Simulation summary

Compound; Symmetry; System; Method; Remark; Result
clean Ir(111) surface; -; "Cl atom (bonded to Mo, and to Ir of the surface; Cl-Mo 2.57 Å, Cl-surface Ir 2.39 Å; one of 2 alike) of intact adsorbed MoCl5, coverage 0.98 per nm²"; r²SCAN ΔSCF on r²SCAN+rVV10 geometries; "its lab check passed, but had no case like this; may be in another magnetic state"; core-level Cl 2p3/2 binding energy (from the Fermi level, calibrated to one measured line) 197.71 eV
Ni2Al3; P-3m1, no. 164; bound C–vacancy pair, with the vacancy on the Al site,, the lowest of the inequivalent Al sites; r2SCAN meta-GGA; not checked against measurements; "log10 of the vacancies per host atom needed to trap half of the C (100 °C) -23.2; log10 of the vacancies per host atom needed to trap half of the C (400 °C) -13.3; log10 of the vacancies per host atom needed to trap half of the C (800 °C) -8.8"
ordered Hf0.5Zr0.5O2; P2_1, no. 4; Cr-for-Hf substitution, an ordered alloy; DD-RSH-CAM; "less sure for a partly filled d or f shell; the carriers may be the host's own; a charge may not be stable; this method missed its lab check"; "transition level above valence band (-2/-3) 6.33 eV; transition level below conduction band (-2/-3) 0.41 eV"
3C-SiC; F-43m, no. 216; K-for-Si substitution, charge +1, 2 unpaired electrons, no free-carrier scattering; r²SCAN + T-matrix and Boltzmann transport; "this method missed its lab check on dopants that give free carriers; the defect's scattering is probably a little low; leaves out scattering by the defect's spin or reorientation; may not be converged in the phonon mesh"; "threshold defect concentration (lowering the lattice thermal conductivity at 300 K by 10%) 2.2e+18 cm⁻³; threshold defect concentration (lowering the lattice thermal conductivity at 300 K by 50%) 5.6e+19 cm⁻³"
clean Ru(0001) vs. SiOCH modelled as methylated a-SiO2 with 2.8 Si-CH3/nm² and 1.4 OH/nm²; -; "initial uptake of (1-ethyl-1,4-cyclohexadiene)(ethylbenzene)ruthenium after the inhibitor trimethoxy(propyl)silane (100 Pa; a layer with a one-molecule gap in each cell wherever it stays), precursor at 10 Pa"; transition-state theory on r²SCAN+rVV10 (no better than guessing on published processes); "this method missed its lab check on sticking probabilities; first steps on ideal surfaces, not a film's selectivity; one patch of a glass that a learned potential made; the limits are for a further step that takes 1 s or no time; the slab may have a lower form; this approach missed its lab check on selectivity; uptake on Ru(0001) may be too high; uptake on SiOCH may be too low"; "lower limit of log10 of the uptake rate on Ru(0001) over that on SiOCH (150 °C) 11.9; lower limit of log10 of the uptake rate on Ru(0001) over that on SiOCH (250 °C) 10.9; lower limit of log10 of the uptake rate on Ru(0001) over that on SiOCH (350 °C) 10.1; upper limit of log10 of the uptake rate on Ru(0001) over that on SiOCH (150 °C) 14.0; upper limit of log10 of the uptake rate on Ru(0001) over that on SiOCH (250 °C) 15.0; upper limit of log10 of the uptake rate on Ru(0001) over that on SiOCH (350 °C) 14.9"
wurtzite GaN; P63mc; W on Ga's site, charge +3, no free-carrier scattering, 1e20 defects/cm³; HSE06 (partly with r²SCAN force constants) + T-matrix and Boltzmann transport; "the same calculation in r2SCAN missed its lab check on dopants that give free carriers; the defect's scattering is probably a little low; from a small supercell, whose images affect the defect strongly"; "lattice thermal conductivity at 300 K (perpendicular to c) 92.5 W/(m K); lattice thermal conductivity at 300 K (along c) 84.9 W/(m K)"
wurtzite ZnO with Cd on 25% of the cation sites; -; (0001) film at -2% biaxial strain, one quasi-random Zn36Cd12O48 cell; DFT-LDA; not checked against measurements; "lattice constant a 3.212 Å; lattice constant c 5.382 Å"
loss of one H atom from adsorbed Ti(C2H5)F3 to the surface, forming Ti(C2H4)F3* and H*, on Al-terminated Al3Ti(110); -; -; rev-vdW-DF2; "this method missed its lab check; the barrier may be too low, as DFT didn't follow the whole path"; activation barrier from the adsorbed reactant 0.76 eV
B-Ta2O5; -; As-for-Ta substitution; r2SCAN meta-GGA; -; "distance from the As atom to its nearest neighbour, O (charge +2) 1.73 Å; displacement of the As atom from the lattice site (charge +2) 0.18 Å; distance from the As atom to its nearest neighbour, O (charge +1) 1.76 Å; displacement of the As atom from the lattice site (charge +1) 0.23 Å; distance from the As atom to its nearest neighbour, O (charge 0) 1.77 Å; displacement of the As atom from the lattice site (charge 0) 0.13 Å"
gas-phase reaction CH2NCCH → CHCNCH + H; -; -; a collision-limit estimate on ωB97M-V//PBE0-D3(BJ) with Lindemann falloff; not checked against measurements; log10 of an upper bound on the rate constant in s⁻¹ (300 °C, in 100 Pa of N2) -21.2
hydroxylated (001) face of anatase-phase TiO2 bearing 4.7 terminal OH groups per square nanometer; -; "C atom (in C4H12N, which has no bond to the surface; bonded to 2 H, N and C) of reacted BuNH2 (turned into C4H12N (with H from the slab, with no bond to the surface)), coverage 0.78 per nm²"; r²SCAN on r²SCAN+rVV10 geometries; "the real surface's full reconstruction is left out; other products may be lower"; "Bader charge of C (ground state) 0.30 e; Bader charge of C (with the core hole, counting its charge) -0.74 e; adsorbate's gain of Bader electrons with the core hole (which overstates the charge transfer) 0.09"
a regular Si-N bond near the interface of nitrided SiO2 on Si(001); -; 1.5 Å into the amorphous SiO2 from interface 1, total charge 0, reaction: Si-N + H2 → Si-H + H-N; HISS; "one path at one site in one model; may include a change elsewhere in the stack; the reactants have a lower arrangement; not checked against measurements"; energy of the initial state relative to the neutral site alone and H2 in the gas 0.39 eV